Cu2CdHfSe2Te2 (space group Fmm2) was studied in DFT (LDA), where its computed smallest direct gap equals 0.789 eV.